alpha-alumina (No. 167), As_Al center, charge -3, spin 1/2, about C1 symmetry, nucleus: O with 3 Al at 1.81 to 1.85 Å and 1 As at 1.99 Å, 1.99 Å from the atom with the most spin; HSE (remark: this charge is never the stable one); ¹⁷O isotropic hyperfine coupling constant: -50.8 MHz; ¹⁷O dipolar hyperfine coupling T (A∥ = a_iso + 2T): -10.6 MHz; ¹⁷O C_Q: -1.58 MHz; quadrupolar asymmetry parameter η_Q: 0.27; Voronoi spin population of the atom: 0.072 electrons; s-projected spin magnetization within the atom's PAW sphere: 0.006 electrons
monoclinic hafnium oxide (No. 14), Mn_Hf center, charge +1, spin 2, about C1 symmetry, nucleus: O with 3 Hf at 2.05 to 2.14 Å, 5.19 Å from the atom with the most spin; r²SCAN on HSE06 geometries (remark: the ground state is unsure; in a test radical the isotropic part was over 25% off the all-electron value); ¹⁷O isotropic hyperfine coupling constant: -4.08 MHz; ¹⁷O dipolar hyperfine coupling T (A∥ = a_iso + 2T): -4.18 MHz
monoclinic ZrO2 (P21/c), Fe on Zr's site, charge +2, spin 3, about C1 symmetry, nucleus: O with 1 Fe at 1.85 Å and 2 Zr at 2.11 Å, 1.85 Å from the atom with the most spin; r²SCAN on HSE06 geometries (remark: in a test radical the isotropic part was over 25% off the all-electron value); ¹⁷O isotropic hyperfine coupling constant: -3.09 MHz; ¹⁷O dipolar hyperfine coupling T (A∥ = a_iso + 2T): 2.31 MHz
hexagonal lanthanum oxide (No. 164), V_La center, charge -2, spin 1/2, about Cs symmetry, nucleus: O with 4 La at 2.36 to 2.53 Å, 2.98 Å from the atom with the most spin; r²SCAN on HSE06 geometries (remark: this charge is never the stable one; the state is in doubt; in a test radical the isotropic part was over 25% off the all-electron value); ¹⁷O isotropic hyperfine coupling constant: -5.84 MHz; ¹⁷O dipolar hyperfine coupling T (A∥ = a_iso + 2T): -6.14 MHz
alpha-quartz silica (No. 154), Au_Si center, charge +1, spin 1, about C1 symmetry, nucleus: O with 1 Si at 1.67 Å and 1 Au at 1.89 Å, 1.89 Å from the atom with the most spin, mean of 2 alike; DD-PBE0 on HSE06 geometries; ¹⁷O isotropic hyperfine coupling constant: -5.33 MHz; ¹⁷O dipolar hyperfine coupling T (A∥ = a_iso + 2T): -33.8 MHz; ¹⁷O C_Q: -9.66 MHz; Voronoi spin population of the atom: 0.375 electrons
bixbyite indium oxide, N_O-H_i associate, charge +1, spin 1/2, about C1 symmetry, nucleus: O with 4 In at 2.15 to 2.23 Å, 2.82 Å from the atom with the most spin; PBEsol on HSE06 geometries (remark: this charge is never the stable one); ¹⁷O isotropic hyperfine coupling constant: -9.25 MHz; ¹⁷O dipolar hyperfine coupling T (A∥ = a_iso + 2T): -11.7 MHz; ¹⁷O C_Q: 0.74 MHz; Voronoi spin population of the atom: 0.070 electrons
IGZO (No. 10), Re_Ga center, Ga and Zn ordered in rows, charge +3, spin 1/2, about Cs symmetry, nucleus: O with 1 Re at 1.81 Å and 2 Zn at 2.11 to 2.12 Å, 1.81 Å from the atom with the most spin; r²SCAN on HSE06 geometries (remark: in a test radical the isotropic part was over 25% off the all-electron value); ¹⁷O isotropic hyperfine coupling constant: -15.9 MHz; ¹⁷O dipolar hyperfine coupling T (A∥ = a_iso + 2T): -20.9 MHz
ordered Hf0.5Zr0.5O2 (No. 7), V_O-V_Zr associate, polar orthorhombic phase, Hf and Zr in alternate (001) planes, charge -1, spin 1/2, on the O site with 1 Hf and 2 Zr at a mean 2.11 Å, about C1 symmetry, nucleus: O with 2 Hf at 2.04 to 2.14 Å and 1 Zr at 2.07 Å, 2.73 Å from the atom with the most spin; DD-PBE0 on HSE06 geometries (remark: this charge is never the stable one); ¹⁷O isotropic hyperfine coupling constant: -3.56 MHz; ¹⁷O dipolar hyperfine coupling T (A∥ = a_iso + 2T): -2.89 MHz; ¹⁷O C_Q: 2.10 MHz; Voronoi spin population of the atom: 0.015 electrons
zincite (zinc oxide), Cu_Zn-V_Zn associate, charge +1, spin 2, about C1 symmetry, nucleus: O with 1 Cu at 1.90 Å and 3 Zn at 2.01 to 2.03 Å, 1.9 Å from the atom with the most spin, mean of 2 alike; HSE (remark: the ground state is unsure; sensitive to the k-mesh); ¹⁷O isotropic hyperfine coupling constant: -12.9 MHz; ¹⁷O dipolar hyperfine coupling T (A∥ = a_iso + 2T): -8.70 MHz; ¹⁷O C_Q: -4.19 MHz; quadrupolar asymmetry parameter η_Q: 0.11; Voronoi spin population of the atom: 0.218 electrons; s-projected spin magnetization within the atom's PAW sphere: 0.008 electrons
anatase TiO2 (I41/amd), Cu on Ti's site, charge +1, spin 2, about Cs symmetry, nucleus: O with 1 Cu at 2.04 Å and 2 Ti at 2.08 to 2.15 Å, 2.04 Å from the atom with the most spin; PBEsol on HSE06 geometries (remark: a lower, rearranged state exists); ¹⁷O isotropic hyperfine coupling constant: -13.6 MHz; ¹⁷O dipolar hyperfine coupling T (A∥ = a_iso + 2T): -20.8 MHz; ¹⁷O C_Q: -7.79 MHz; Voronoi spin population of the atom: 0.842 electrons
sinoite (disilicon dinitride oxide), B_Si-V_O associate, charge 0, spin 1/2, about C1 symmetry, nucleus: O with 2 Si at 1.62 Å, 4.21 Å from the atom with the most spin; HSE; ¹⁷O isotropic hyperfine coupling constant: -3.28 MHz; ¹⁷O dipolar hyperfine coupling T (A∥ = a_iso + 2T): -0.73 MHz; ¹⁷O C_Q: -5.36 MHz; quadrupolar asymmetry parameter η_Q: 0.06; Voronoi spin population of the atom: 0.005 electrons; local p-channel spin population (PAW-sphere projection): 0.003 electrons
hafnium silicate (No. 141), V_O-V_O associate, charge -1, spin 1/2, about C1 symmetry, nucleus: O with 1 Si at 1.70 Å and 2 Hf at 2.09 to 2.22 Å, 4.15 Å from the atom with the most spin; r²SCAN on HSE06 geometries (remark: this charge is never the stable one; in a test radical the isotropic part was over 25% off the all-electron value); ¹⁷O isotropic hyperfine coupling constant: -19.3 MHz; ¹⁷O dipolar hyperfine coupling T (A∥ = a_iso + 2T): -1.59 MHz
rutile tin dioxide (No. 136), Fe_Sn center, charge 0, spin 2, about D2h symmetry, nucleus: O with 3 Sn at 2.05 to 2.07 Å, 4.69 Å from the atom with the most spin, mean of 2 alike; r²SCAN on HSE06 geometries (remark: in a test radical the isotropic part was over 25% off the all-electron value); ¹⁷O isotropic hyperfine coupling constant: -2.46 MHz; ¹⁷O dipolar hyperfine coupling T (A∥ = a_iso + 2T): -0.40 MHz
MgO (Fm-3m), C on O's site, charge +3, spin 1/2, about Cs symmetry, nucleus: O with 1 C at 1.43 Å and 5 Mg at 2.11 to 2.41 Å, 1.43 Å from the atom with the most spin, mean of 2 alike; PBEsol on HSE06 geometries (remark: this charge is never the stable one); ¹⁷O isotropic hyperfine coupling constant: -6.27 MHz; ¹⁷O dipolar hyperfine coupling T (A∥ = a_iso + 2T): -17.7 MHz; ¹⁷O C_Q: -7.75 MHz; Voronoi spin population of the atom: 0.104 electrons